Calculated properties

antiferrodistortive strontium titanium oxide, point defect Cr(Ti), charge +1, spin 1/2, about C1 symmetry, nucleus: O with 1 Cr at 1.75 Å, 1 Ti at 2.28 Å and 3 Sr at 2.63 to 2.82 Å, 1.75 Å from the atom with the most spin
functional: r2SCAN on HSE06 geometries
remark: some of the distortion may be the host's own; in a test radical the isotropic part was over 25% off the all-electron value
¹⁷O isotropic hyperfine coupling constant: 8.23 MHz
¹⁷O dipolar hyperfine coupling T (A∥ = a_iso + 2T): -4.13 MHz